First-principles data

Within rev-vdW-DF2, a 5-atom Zn cluster on 4H-SiC(0001), with one H on each top Si atom (lowest form found, unreacted with the surface) (remark: the same calculation in r2SCAN+rVV10 missed its lab check; a larger cell may hold a lower, longer shape) is found to have a binding energy per atom relative to isolated adatoms (positive = bound) of 0.16 eV, an E_(N−1) + E_1 − E_N (adsorbed clusters and isolated adatom) of 0.17 eV, a formation energy per atom relative to the bulk metal of 0.85 eV, an energy released per atom on forming the adsorbed cluster from free gas-phase atoms (positive if exothermic) of 0.25 eV and a fragmentation energy into adsorbed clusters of 3 and 2 atoms of 0.49 eV.
Within GGA-PBEsol, Pd_5 cluster on the clean GaAs(110) surface (lowest-energy structure found, unreacted with the surface) (remark: the same calculation in r2SCAN+rVV10 missed its lab check; an atom lies within the surface; a larger cell may hold a lower, longer shape; rests on an intact structure that is metastable against reacting with the surface) is found to have a binding energy per atom relative to isolated adatoms (positive = bound) of -0.10 eV, a formation energy per atom relative to the bulk metal of 0.39 eV, an energy released per atom on forming the adsorbed cluster from free gas-phase atoms (positive if exothermic) of 4.06 eV and a fragmentation energy into adsorbed clusters of 3 and 2 atoms of -0.15 eV.
Ru_2 cluster on the bare TiSi2(001) surface of the C54 phase (putative global minimum, including any reaction with the surface) was studied in r2SCAN+rVV10 (remark: this method missed its lab check; may include a change of the surface itself; it reacts with the surface, and a lower structure may well be missing; the thin slab distorts; the surface is metastable, as it has a lower form), where its binding energy per atom relative to isolated adatoms (positive = bound) equals 0.07 eV.
4-atom Pt nucleus on a Rh(111) substrate (lowest-energy structure found, unreacted with the surface) was studied in RPBE (remark: the same calculation in r2SCAN+rVV10 missed its lab check; a larger cell may hold a lower, longer shape), where its binding energy per atom relative to isolated adatoms (positive = bound) equals 0.33 eV, its E_(N−1) + E_1 − E_N (adsorbed clusters and isolated adatom) equals 0.29 eV, its formation energy per atom relative to the bulk metal equals 0.45 eV, its energy released per atom on forming the adsorbed cluster from free gas-phase atoms (positive if exothermic) equals 4.38 eV and its fragmentation energy into adsorbed clusters of 2 and 2 atoms equals 0.75 eV.
a 4-atom Mo cluster on clean h-La2O3(0001) (lowest-energy structure found, unreacted with the surface) was studied in GGA-PBEsol (remark: the same calculation in r2SCAN+rVV10 missed its lab check; a much lower form may have been missed; the program warned about an electronic state; the flat form isn't level), where its binding energy per atom relative to isolated adatoms (positive = bound) equals 3.20 eV, its E_(N−1) + E_1 − E_N (adsorbed clusters and isolated adatom) equals 4.14 eV, its formation energy per atom relative to the bulk metal equals 2.77 eV, its energy released per atom on forming the adsorbed cluster from free gas-phase atoms (positive if exothermic) equals 4.35 eV and its fragmentation energy into adsorbed clusters of 2 and 2 atoms equals 2.93 eV.
Within GGA-PBEsol, 6-atom Mn nucleus on an Ir(111) substrate (lowest-energy structure found, unreacted with the surface) (remark: the same calculation in r2SCAN+rVV10 missed its lab check) is found to have a binding energy per atom relative to isolated adatoms (positive = bound) of 0.16 eV, an E_(N−1) + E_1 − E_N (adsorbed clusters and isolated adatom) of 0.28 eV, an energy released per atom on forming the adsorbed cluster from free gas-phase atoms (positive if exothermic) of 4.36 eV, a fragmentation energy into adsorbed clusters of 4 and 2 atoms of 0.55 eV and a fragmentation energy into adsorbed clusters of 3 and 3 atoms of 0.41 eV.
Within rev-vdW-DF2, Zn_6 on fully CH3-terminated Si(111) (one CH3 on each top Si atom) (lowest-energy structure found, unreacted with the surface) (remark: the same calculation in r2SCAN+rVV10 missed its lab check; may include a change of the surface itself; a larger cell may hold a lower, longer shape) is found to have a binding energy per atom relative to isolated adatoms (positive = bound) of 0.16 eV, an E_(N−1) + E_1 − E_N (adsorbed clusters and isolated adatom) of 0.22 eV, a formation energy per atom relative to the bulk metal of 0.85 eV, an energy released per atom on forming the adsorbed cluster from free gas-phase atoms (positive if exothermic) of 0.25 eV, a fragmentation energy into adsorbed clusters of 4 and 2 atoms of 0.32 eV and a fragmentation energy into adsorbed clusters of 3 and 3 atoms of 0.54 eV.
Within r2SCAN+rVV10, a supported Sn_3 cluster on W(110) with a half-monolayer (2×1) adlayer of O in 3-fold hollows (lowest-energy structure found, unreacted with the surface) (remark: this method missed its lab check) is found to have a binding energy per atom relative to isolated adatoms (positive = bound) of 0.00 eV, an E_(N−1) + E_1 − E_N (adsorbed clusters and isolated adatom) of -0.02 eV and an energy released per atom on forming the adsorbed cluster from free gas-phase atoms (positive if exothermic) of 3.59 eV.
Within r2SCAN+rVV10, a 2-atom W cluster on Ge(100)-(2×1), with one H on each dimer atom (lowest form found, including any reaction with the surface) (remark: this method missed its lab check; an atom lies within the surface; includes the cost of raising sunken adatoms to the surface; it reacts with the surface, and a lower structure may well be missing) is found to have a binding energy per atom relative to isolated adatoms (positive = bound) of 0.60 eV.
6-atom Mg nanocluster on ML h-BN (lowest-energy structure found, unreacted with the surface) was studied in rev-vdW-DF2 (remark: the same calculation in r2SCAN+rVV10 missed its lab check; a larger cell may hold a lower, longer shape), where its binding energy per atom relative to isolated adatoms (positive = bound) equals 0.24 eV, its E_(N−1) + E_1 − E_N (adsorbed clusters and isolated adatom) equals 0.31 eV, its formation energy per atom relative to the bulk metal equals 0.99 eV, its energy released per atom on forming the adsorbed cluster from free gas-phase atoms (positive if exothermic) equals 0.39 eV, its fragmentation energy into adsorbed clusters of 4 and 2 atoms equals 0.49 eV and its fragmentation energy into adsorbed clusters of 3 and 3 atoms equals 0.78 eV.
Au_5/ML-MoSe2 (ML = monolayer) (lowest-energy structure found, unreacted with the surface) was studied in r2SCAN+rVV10 (remark: this method missed its lab check; the program warned about an electronic state), where its binding energy per atom relative to isolated adatoms (positive = bound) equals 1.29 eV, its E_(N−1) + E_1 − E_N (adsorbed clusters and isolated adatom) equals 1.42 eV, its formation energy per atom relative to the bulk metal equals 1.49 eV, its energy released per atom on forming the adsorbed cluster from free gas-phase atoms (positive if exothermic) equals 2.33 eV and its fragmentation energy into adsorbed clusters of 3 and 2 atoms equals 1.57 eV.
Within GGA-PBEsol, a 2-atom Zn cluster on bare TiN(100) (lowest form found, unreacted with the surface) (remark: the same calculation in r2SCAN+rVV10 missed its lab check) is found to have a binding energy per atom relative to isolated adatoms (positive = bound) of 0.19 eV, an E_(N−1) + E_1 − E_N (adsorbed clusters and isolated adatom) of 0.38 eV, a formation energy per atom relative to the bulk metal of 1.08 eV and an energy released per atom on forming the adsorbed cluster from free gas-phase atoms (positive if exothermic) of 0.51 eV.